DFT results

TaVSSe3 [P3m1] by rev-vdW-DF2 → E_form -0.85 eV per atom
ordered Sc₀.₅Al₀.₅N [#8] by MACE-MPA-0 (machine-learned potential) → E_form -1.49 eV per atom
Ta3PbC [Cmcm] by r2SCAN+rVV10+SOC → E_form -0.18 eV per atom
SnZn₄O₅ (tin zinc oxide) [#71] by r2SCAN meta-GGA → E_form -1.30 eV per atom
Pb₃MgSe₂Te₂ [#65] by r2SCAN meta-GGA → E_form -0.69 eV per atom
CrCo₃ intermetallic [#221] by BEEF-vdW → E_form 0.11 eV per atom
C₁₂H₁₀P₂Te₂ [#1] by rVV10 (remark: doubtful: it relaxed to a cell whose proportions differ from the given one's by over 8%) → E_form 0.12 eV per atom
Ga₅C₃N [#186] by PET-MAD-S 1.6+D3(BJ) (machine-learned potential) → E_form 0.18 eV per atom
Y₃FeGa₅ intermetallic [#189] by HSE06 hybrid DFT (remark: doubtful) → E_form -0.61 eV per atom
RbKZnS (rubidium potassium zinc sulfide) [#216] by SevenNet-0 (machine-learned potential) → E_form -0.43 eV per atom
SrPbCu₄O₆ (strontium lead copper oxide) [#12] by PBEsol+D3 (remark: doubtful: it includes the strain energy of another functional's geometry) → E_form -1.00 eV per atom
Ga₂ZnIr₂Co₂Ru [#99] by rVV10 (remark: doubtful: it includes the strain energy of another functional's geometry) → E_form -0.07 eV per atom
Mg2GeO4 [C2/m] by MACE-MPA-0+D3(BJ) (machine-learned potential) → E_form -2.44 eV per atom
NaLi2MoF6 [R-3] by r2SCAN+rVV10 (remark: doubtful: it includes the strain energy of another functional's geometry) → E_form -2.95 eV per atom
ordered CdS₀.₇₅Te₀.₂₅ [#15] by DFT (PBEsol) → E_form -0.44 eV per atom
ZnAl₂Te₄ (zinc aluminum telluride) [#111] by DFT-LDA → E_form -0.41 eV per atom
FeCo₂Ni intermetallic [#119] by DFT (PBEsol) → E_form -0.02 eV per atom
TaNb₂MoS₈ (tantalum niobium molybdenum sulfide) [#187] by HSE06+D3(BJ) (remark: doubtful: it includes the strain energy of another functional's geometry) → E_form -1.17 eV per atom
ordered Sr₀.₅Ca₀.₅O [#164] by DFT (PBEsol) → E_form -2.80 eV per atom
Ca₂In intermetallic [#36] by MACE-MPA-0 (machine-learned potential) (remark: doubtful: it relaxed to a cell whose proportions differ from the given one's by over 8%) → E_form -0.27 eV per atom
Ti2ScN [R-3m] by r2SCAN+rVV10 → E_form -1.01 eV per atom
MnLaSbO₆ [#149] by r2SCAN+rVV10 → E_form -2.49 eV per atom
ordered BaSb₁.₅As₀.₅P [#1] by DFT (PBEsol) → E_form -0.54 eV per atom
Na₂BePbP₂ (sodium beryllium lead phosphide) [#156] by DFT (PBEsol) → E_form -0.27 eV per atom
Ca₂LaAg₂Ga₇ intermetallic [#166] by r2SCAN-L (remark: doubtful: it includes the strain energy of another functional's geometry) → E_form -0.40 eV per atom
ordered Hf₀.₅Zr₀.₅CoNiZn [#115] by WC (remark: doubtful: it includes the strain energy of another functional's geometry) → E_form -0.39 eV per atom
C₁₈H₁₂N₂O₂ [#5] by r2SCAN+D3(BJ) → E_form -0.02 eV per atom
Sn₂TiTe₆ (tin titanium telluride) [#12] by TM (remark: doubtful: it includes the strain energy of another functional's geometry) → E_form -0.33 eV per atom
Zr₂Ti₂Au intermetallic [#65] by r2SCAN meta-GGA → E_form -0.18 eV per atom
ordered CuSn₁.₅Ge₀.₅Te₃ [#12] by r2SCAN meta-GGA → E_form -0.10 eV per atom
TaP [P-62m] by r2SCAN meta-GGA → E_form -0.41 eV per atom
Ge3Sn6C [R3m] by DFT (PBEsol) → E_form 0.35 eV per atom